With r2SCAN+rVV10, we obtain for Ba5W4O15 (P-3m1) a bulk modulus of 146 GPa.
Calculations on spinel CdGa2O4 (Fd-3m) with DFT-r2SCAN yield a bulk modulus of 182 GPa.
Calculations on NaCuSe (Pnma, No. 62) with DFT-r2SCAN yield a bulk modulus of 21 GPa.
With DFT-r2SCAN, we obtain for CrSnSbO6 (P42nm) a bulk modulus of 217 GPa.